- amorphous Ga-Zn mixed oxide with a molar Ga-to-Zn ratio of 1:2, Zn atom (bonded to 4 O and 1 H; to 4 O without the defect; 1.73 Å from the defect) at interstitial H (charge -1; as H on metal; nearest metals Zn at 1.6 Å, Zn at 1.7 Å, Zn at 2.0 Å, Zn at 2.7 Å and Zn at 3.4 Å): LAK on r2SCAN geometries (remark: such values missed their lab check; a learned potential made the glass; usually not the lowest form at this charge) quadrupole coupling C_Q of ⁶⁷Zn -10.3 MHz
- isolated Pt adatom on Al(111) under 1.5% biaxial tensile strain: r2SCAN+rVV10 (remark: not checked against measurements; the adatom is metastable, as it's lower once it enters or rearranges the surface) hopping diffusion barrier in the easiest direction 0.075 eV, barrier for exchange with a surface atom 0.240 eV
- ordered Hf$_{0.5}$Zr$_{0.5}$O$_2$ in Pc, nearest-neighbor V$_\text{O}$–Ga$_\text{Hf}$ pair, polar orthorhombic phase, Hf and Zr in alternate (001) planes, charge +2, spin 1/2, on the O site with 2 Hf and 1 Zr at a mean 2.11 Å, about C1 symmetry, nucleus: O with 1 Ga at 1.93 Å and 2 Zr at 2.12 to 2.25 Å, 2.64 Å from the atom with the most spin: r2SCAN on HSE06 geometries (remark: in a test radical the isotropic part was over 25% off the all-electron value) isotropic ¹⁷O hyperfine coupling a -9.20 MHz, axial ¹⁷O hyperfine coupling b (A∥ = a + 2b) -8.98 MHz
- reaction CO* → C* + O* on Si-terminated NiSi$_2$(111) precovered with 15.6 Si per nm², 1.15 nm² cell: rev-vdW-DF2 (remark: this method missed its lab check on clean surfaces' barriers; the barrier may be too high, as the path starts above the reactants' lowest state; the surface itself rearranges) activation barrier from the adsorbed reactant 0.82 eV, energy of the transition state relative to the gas-phase reactant 0.72 eV